Compound; Symmetry; Case; Theory; Result
(10-10)-oriented InCuY surface; P-62m, No. 189; t_film = 12.9 Å; HISS; D(E) averaged from about 0.2 eV below to about 0.2 eV above EF 0.556 states/eV per atom
(11-20)-oriented TlVF2 surface; R-3m, No. 166; t_film = 9.8 Å; r²SCAN; "D(E) averaged from about 0.2 eV below to about 0.2 eV above EF 0.176 states/eV per atom; spin polarization near the Fermi level 28.27 %; maximum spin magnetic moment on a single atom 2.430 μB"
(10-11)-oriented Cu3Pd3Pt surface; R-3, No. 148; t_film = 11.0 Å; HSE06; D(E) averaged from about 0.2 eV below to about 0.2 eV above EF 0.497 states/eV per atom
(11-20)-oriented RhTiGe surface; P63/mmc, No. 194; t_film = 8.6 Å; vdW-DF3-opt1; D(E) averaged from about 0.2 eV below to about 0.2 eV above EF 0.855 states/eV per atom